Calculated properties

| Formula | Space group | System | Functional | Remark | Result |
|---|---|---|---|---|---|
| AuAgBa$_3$ | Pnma, orthorhombic | - | r2SCAN | - | enthalpy of formation -0.4 eV per atom |
| SrRu2Sn2B | P4/mmm | - | r2SCAN | - | volume-specific absorption cross-section σ$_{abs}$/V of a small sphere in H₂O (400–700 nm) 12 μm²/μm³; volume-specific absorption cross-section σ$_{abs}$/V of a small sphere in H₂O (700–1350 nm) 6.0 μm²/μm³ |
| InTmRb$_2$I$_6$ | R$\bar{3}$, rhombohedral | - | r²SCAN+rVV10 | 4f levels left out | E above hull 30 meV atom⁻¹; ρ 4.46 g/cm^3; SOC-corrected formation energy -1.386 eV per atom |
| NaGd2RuO6 | P21/c | - | r2SCAN | - | average volume per atom 12 Å^3/atom |
| InCuSc | Pmma, orthorhombic | - | r2SCAN | - | R(450 nm) 49 %; R(550 nm) 54 %; R(633 nm) 57 %; R(650 nm) 59 % |
| ordered Hg$_{0.5}$Zn$_{0.5}$S | Pnma, orthorhombic | - | r²SCAN+rVV10 | - | minimum zinc–sulfur bond distance d$_{min}$ 2.33 angstrom; minimum mercury–sulfur bond distance d$_{min}$ 2.43 angstrom |
| SnTe$_2$ | Ibam, orthorhombic | - | r²SCAN+rVV10 | - | ⟨q$_{Bader}$⟩(Sn) 0.81 e; ⟨q$_{Bader}$⟩(Te) -0.41 e |
| NaMgMoF6 | P-31c | - | r²SCAN+U | - | ⟨q$_{Bader}$⟩(Na) 0.92 e; ⟨q$_{Bader}$⟩(Mg) 1.79 e; ⟨q$_{Bader}$⟩(Mo) 2.16 e; ⟨q$_{Bader}$⟩(F) -0.81 e |
| Ga$_2$ZnIr$_3$ | P4/mmm, tetragonal | 193Ir Mössbauer parameters | r2SCAN | - | mean IS (vs. metallic Ir) -1.23 mm/s |
| TlK$_2$Br$_3$ | Immm, orthorhombic | - | r²SCAN+rVV10 | - | effective mass of electrons 0.55 mₑ |
| AlRuCoMn | F$\bar{4}$3m, cubic | - | r2SCAN | - | 3d-projected local density of states at the Fermi level per eV per manganese atom 0.40; 3d-projected local density of states at the Fermi level per eV per cobalt atom 0.47; 4d-projected local density of states at the Fermi level per eV per ruthenium atom 0.50; 3p-projected local density of states at the Fermi level per eV per aluminum atom 0.14 |
| CuRbTe | P$\bar{6}$m2, hexagonal | - | r²SCAN+rVV10 shifted to the HSE06 gap | - | n$_o$(589 nm) 2.98; index of refraction for c-polarized light (589 nm) 2.18 |
| HgAgKBr$_6$ | P1, triclinic | - | r²SCAN+rVV10 shifted to the HSE06 gap | - | calculated onset–gap separation (E$_{onset}$ − E$_{gap}$) 0.08 eV; E$_{onset}$ (direct absorption, α = 10/μm) 2.70 eV; linear absorption coefficient (direct transitions, 589 nm) 0.00 per μm; limiting efficiency of a 0.5-micrometre-thick solar cell based on the direct absorption spectrum 9.4 % |
| PaTh$_4$O$_{10}$ | I4/m, tetragonal | - | HSE06 | - | calculated minimum direct band gap 2.26 eV |
| W$_3$Bi$_{17}$O$_{33}$ | P1, triclinic | - | r²SCAN+U | - | C11 51.8 GPa; C12 28.0 GPa; C13 29.1 GPa; C22 106 GPa; C23 40.1 GPa; C33 111 GPa |
| Ru$_4$TaY$_3$ | P4/mmm, tetragonal | - | r2SCAN | - | resistivity–mean free path product along the worst axis 20.5 ×10⁻¹⁶ Ω m² |
| Ga$_2$MnCl$_8$ | C2/m, monoclinic | - | r²SCAN+U+rVV10 | - | E(VB) − E(VB−1) in the spin channel of the valence-band maximum 0.13 eV |
| AuAgMg$_6$ | P$\bar{6}$m2, hexagonal | - | r2SCAN | - | ⟨q$_{Bader}$⟩(Mg) 1.34 e; ⟨q$_{Bader}$⟩(Ag) -3.98 e; ⟨q$_{Bader}$⟩(Au) -4.04 e |
| Hf$_5$ScN$_3$ | C2/m, monoclinic | - | r2SCAN | - | Sc 3d orbital occupancy per atom 1.8; mean energy of the filled scandium 3d states measured from the Fermi level -1.99 eV; Hf 5d orbital occupancy per atom 2.8; mean energy of the filled hafnium 5d states measured from the Fermi level -2.30 eV; N 2p orbital occupancy per atom 4.1; mean energy of the filled nitrogen 2p states measured from the Fermi level -5.09 eV |
| BeB2C2 | Pmmn | - | r2SCAN | - | ⟨q$_{Bader}$⟩(Be) 1.68 e; ⟨q$_{Bader}$⟩(B) 1.91 e; ⟨q$_{Bader}$⟩(C) -2.75 e |
| C$_{15}$H$_{15}$N$_3$OS | P$\bar{1}$, triclinic | - | r²SCAN+rVV10 | - | effective mass of electrons 3.30 mₑ |
| ordered Rb$_{0.8}$K$_{0.2}$H | Immm, orthorhombic | - | r²SCAN+rVV10 | - | m*$_h$,a 1.1 mₑ; hole effective mass along the b axis 1.3 mₑ; hole mass parallel to the c-axis 2.0 mₑ |
| AlFe$_8$Ta$_2$Ti | P3m1, trigonal | - | r2SCAN | - | average volume per atom 13 Å^3/atom |
| V$_2$O$_6$H$_3$ | P$\bar{1}$, triclinic | - | r²SCAN+U | - | calculated band-gap energy 0.4 eV |